At the r2SCAN meta-GGA level, La2MnVO6 (P21/c) shows a density of 6.46 g/cm³, an energy above competing phases of 18 meV/atom and a cohesive energy of 6.41 eV/atom.

At the DD-r2SCANH with spin-orbit coupling level, KCuTe (P63/mmc, no. 194) shows an excess of the least direct gap over the band gap by DD-r2SCANH of 0.00 eV.

At the r2SCAN meta-GGA level, GdPt2In5Sn2 (I4/mmm, no. 139) shows a volume of 23.1 Å³ per atom.

According to a hydrogen-like model (on r2SCAN's band mass), Mg on Zr's site in Zr3Pt3Sb4 (I-43d) (remark: a hydrogen-like estimate) has a defect's acceptor level, above the valence-band top of 0.01 eV and a defect's deepest level, from the nearer band edge of 0.04 eV.